Formula; Symmetry; Case; Functional; Remark; Result
rutile SnO2(110), hydroxylated with 4.7 terminal OH/nm² and 4.7 bridging OH/nm²; -; reaction O-H* + SiH3(NiPr2) → O-SiH3* + HNiPr2 (first ligand exchange), 1.29 nm² surface cell; r2SCAN+rVV10; sensitive to the slab's thickness; ZPE correction to the adsorption energy of the unreacted adsorbed state 0.00 eV
post-reaction adduct of the vapor-phase protonolysis Ti(CH3CH(CH3)O)4 + HCOOH → Ti(CH3CH(CH3)O)3(HCOO) + CH3CH(CH3)OH; -; spin singlet; PBE0-D3(BJ)//ωB97X-D3(BJ); not checked against measurements; 298 K enthalpy referenced to the isolated reactants -68.7 kJ/mol
2H-AlN; -; Tc on the Al site (Tc_Al), charge -1, spin 5/2, about C3v symmetry, nucleus: Tc with 4 N at 2.14 to 2.15 Å, part of the defect and with the most spin; PBEsol on HSE06 geometries; -; spin-up minus spin-down electron count in the atom's Voronoi cell 3.482 electrons
monoclinic ZrO2; P21/c; S on O's site, charge -1, spin 1/2, on the O site with 3 Zr at a mean 2.09 Å, about C1 symmetry, nucleus: S with 4 Zr at 2.39 to 3.07 Å and 2 O at 2.69 to 2.72 Å, part of the defect, 2.42 Å from the atom with the most spin; HSE; the isotropic part lacks core polarization; "isotropic hyperfine parameter a for ³³S -3.97 MHz; anisotropic ³³S hyperfine parameter b (A∥ = a + 2b) -0.19 MHz"
an extra In atom in hydrogenated amorphous silicon carbonitride (SiCN:H) with 21% H; -; charge +3, Fermi level at mid-gap, mean over cells' lowest sites; PBEsol on r2SCAN geometries; "not checked against measurements; the glass is a bond-switching model; the guest binds to a flaw of the glass in some cells; the glass settled further in some cells"; "solution energy relative to bulk In 3.72 eV; solution energy referenced to the isolated In atom 1.00 eV"
Pd2Si; P-62m, No. 189; Na on the Si site (Na_Si), lowest-energy inequivalent site; r²SCAN; -; "partial charge on sodium from Bader analysis 0.76 e; local magnetic moment on Na 0 μB; trace of the relaxation volume tensor 8.5 Å3; closest Na-Pd contact 2.60 Å; closest Na-Si contact 3.25 Å"
m-HfO2; -; Ca–F defect pair (Ca_Hf–F_O), charge 0, spin 1/2, on the O site with 3 Hf at a mean 2.08 Å, about C1 symmetry, nucleus: F with 2 Hf at 2.09 to 2.22 Å and 1 Ca at 2.23 Å, part of the defect, 2.94 Å from the atom with the most spin; HSE; this charge is never the stable one; spin-up minus spin-down electron count in the atom's Voronoi cell 0.001 electrons
α-cristobalite SiO2(101) surface with 4.9 single silanol groups per nm²; -; "C atom (in C5H5O3Ru; bonded to H, 2 C and Ru; one of 3 alike) of the adsorbed product of the step O-Ru(C5H5)* + O3 → O-Ru(C5H5O3)* (earlier: RuCp2 binds at O-H and loses Cp as CpH), surface concentration Γ = 0.61 nm⁻²"; HSE06 ΔSCF on r2SCAN+rVV10 geometries; "its lab check passed, but had no case like this; the product may have lower forms"; EB(C 1s) (adsorbate-free surface E_vac = 0, calibrated to one experimental line) 290.40 eV
lone Mg adatom at a square-microfaceted A step on Pt(111); -; -; transition-state theory on PBEsol; "the same calculation in r2SCAN+rVV10 missed its lab check on barriers; only a scale, as the barrier is under 3 kT"; "k_terrace per path for hopping (T = 250 °C) 2e+11 s⁻¹; k_terrace per path for hopping (T = 400 °C) 3.8e+11 s⁻¹"
diffusion of the pair of substitutional C and a vacancy on Si sites along the (110) twin boundary in MnP-type NiSi; -; -; RPBE; not checked against measurements; defect segregation energy, E_seg, from the NiSi bulk to the boundary (negative for attraction) -1.53 eV
reaction Ni(tmeda)* → Ni(CH3N(CH3)CH2CHN(CH3)CH3)* + H* on Al-terminated NiAl(100); -; tmeda: tetramethylethylenediamine; harmonic transition-state theory on r2SCAN+rVV10//rev-vdW-DF2; "the same calculation in rev-vdW-DF2 missed its lab check on barriers; the barrier may be too low, as DFT didn't follow the whole path"; "log10 of the forward rate constant in s⁻¹ at 200 °C 3.6; log10 of the forward rate constant in s⁻¹ at 300 °C 5.3; log10 of the forward rate constant in s⁻¹ at 400 °C 6.6; log10 kb (s⁻¹ per site, unit coverages) at 300 °C -0.4"
a-InGaZnO (In:Ga:Zn = 4:2:3); -; "O atom (bonded to 3 In; 2.94 Å from the defect) at an O vacancy holding one H (charge -1; as H on metal; the missing O was bonded to 2 In and 1 Ga; nearest metals In at 1.8 Å, In at 1.8 Å, Ga at 2.1 Å, In at 3.1 Å and Ga at 3.2 Å)"; LAK on r2SCAN geometries; "such values missed their lab check; a learned potential made the glass; it may ionize in a larger cell; metals trap two of the electrons, and in HSE06 such forms are almost never as stable as charge +1"; ¹⁷O NMR quadrupolar coupling parameter C_Q 4.68 MHz